rev-vdW-DF2 run on the reaction COOH* → CO* + OH* on Mo/Si-terminated tetragonal MoSi2(110) (remark: not checked against measurements) finished: reaction energy with each species adsorbed separately = -1.25 eV
ωB97M-V/C-PCM//B3LYP-D4 run on wet-etch step in which aqueous HF2⁻ breaks the Si-Ge bond of the SiGe cluster model SiH(GeH3)2-GeH3, 3 additional explicit water molecules, 1 M etchant, associative mechanism (remark: this method missed its lab check; the change with temperature is unreliable; rough, as its top isn't a saddle; ωB97M-V's barriers for Ge and SiGe are far above those from measured etch rates) finished: log10 of the per-bond transition state theory rate in s⁻¹ at 80 °C in 1 M etchant = -3.1
rev-vdW-DF2//r2SCAN+rVV10 run on NiCl2(10-14) facet, reaction Ni(SMe2)* + SMe2(g) → Ni(SMe2)2* at a top Ni atom (originally bonded to 5 Cl), 1.44 nm² supercell (remark: not checked against measurements) finished: ΔE of ligand uptake = -0.65 eV
PBEsol on HSE06 geometries run on InGaZnO4 (space group P2/m), W on In's site next to a vacancy of Ga, Ga and Zn ordered in rows, charge +1, spin 1/2, on the In site with 6 O at a mean 2.19 Å, about C1 symmetry (remark: not fully relaxed) finished: combined contribution of all gallium atoms to the net spin magnetisation = -0.01 electrons, combined contribution of all indium atoms to the net spin magnetisation = 0.00 electrons, combined contribution of all oxygen atoms to the net spin magnetisation = 0.92 electrons, combined contribution of all tungsten atoms to the net spin magnetisation = 0.00 electrons, combined contribution of all zinc atoms to the net spin magnetisation = 0.09 electrons
r2SCAN-D4//ωB97X-D3(BJ) run on gas-phase dissociative attachment (e + TaO(NH2)2 → NH2⁻ + TaO(NH2)) (remark: not checked against measurements) finished: thermochemical onset at 0 K = 4.11 eV
PBE0-D3(BJ)//ωB97X-D3(BJ) run on gas-phase ion-pair formation e⁻ + MoEtCl3 → MoCl3⁻ + C2H5⁺ + e⁻ (remark: not checked against measurements) finished: thermochemical onset at 0 K = 7.94 eV
HSE06+D3(BJ) run on near-interface V_O, amorphous HfO2 on 1L MoS2, 1.1 Å into the amorphous HfO2 from interface 1, total charge +1, reaction: H in the O vacancy → the vacancy + H on a nearby anion (remark: one path at one site in one model; may include a change elsewhere in the stack; not checked against measurements) finished: E_a,fwd = 0.93 eV, reverse barrier = 0.14 eV, energy of the final state relative to the initial state = 0.79 eV
r2SCAN+rVV10 run on initially bare Ru(0001), after adsorbing 11.9 H per nm², reaction 1/2 H2(g) → H(surface), 0.76 nm² cell (remark: this method missed its lab check) finished: mean energy of reaction for building up this coverage from zero = -0.68 eV, mean differential reaction energy over the coverage step from 7.9 per nm² to this coverage = -0.65 eV
HSE06-D3//r2SCAN+rVV10 run on Si2H6 adsorbed on bare AlN(10-10), coverage 1.08 per nm², intact (remark: not checked against measurements; at best metastable, as a reacted form is lower in r2SCAN+rVV10) finished: ΔE_ads (negative means binding) = -1.07 eV
r2SCAN+rVV10 run on Ni adatom on freestanding monolayer 1T-PtS2 finished: ground-state charge for electron chemical potential at midgap = 0.00 e
DFT-HSE06 run on wurtzite BeO (space group P6_3mc), point defect S_O (remark: the carriers may be the host's own; a charge may not be stable; the host's gap may be too narrow) finished: (+4/+2) level relative to the valence band maximum = 0.50 eV, (+4/+2) level's depth below the conduction band minimum = 9.07 eV
ωB97M-V//r2SCAN+rVV10 run on OH-terminated amorphous HfO2 (6.7 OH nm⁻²), reaction [C4H9S]* + HfCp(NMe2)3 → NMe2* + [C4H9S]Hf(C5H5)(NMe2)2 (HfCp(NMe2)3 = (cyclopentadienyl)tris(dimethylamido)hafnium) at a full inhibitor layer of butanethiol (bound by BuSH + OH* → C4H9S* + H2O; 3.3 per nm²), less one molecule per cell,, surface cell area 1.19 nm² (remark: not checked against measurements; from a constrained structure, not a true saddle; one patch of a glass that a learned potential made; the constraint may raise the top; the products lie above the transition state) finished: apparent activation energy relative to the separated reactants = 0.27 eV
B2GP-PLYP-D3(BJ)//ωB97X-D3(BJ) run on gas-phase dissociative ionization e⁻ + InH(NMe2)2 → InH(NMe2)⁺ + NMe2 + 2 e⁻ (remark: not checked against measurements) finished: thermochemical onset at 0 K = 8.94 eV
r2SCAN with HSE06 band edges run on tetragonal BaTiO3 (space group P4mm), Co on Ba's site (remark: the perfect host is probably unstable at 0 K; less sure for a partly filled d or f shell; the host's gap is unsure; this method missed its lab check) finished: (+2/+1) level relative to the valence band maximum = 0.54 eV, (+2/+1) level's depth below the conduction band minimum = 2.76 eV, (+1/0) level relative to the valence band maximum = 1.89 eV, (+1/0) level's depth below the conduction band minimum = 1.42 eV
r2SCAN with semicore states run on amorphous In-Ga-Zn oxide (In:Ga:Zn = 2:2:1), In atom (bonded to 5 O at 2.10 to 2.29 Å), defect-free, quenched sample 8 (remark: such values missed their lab check, which had only other elements; a learned potential made the glass) finished: ¹¹⁵In NQCC (C_Q) = -218 MHz
DD-RSH-CAM run on CuAu-I AlGaAs2, point defect Ge_Al, ordered alloy (remark: a lower state may be missing; a further charge may be stable; this method missed its lab check) finished: maximum stable charge state, q_max = 1 e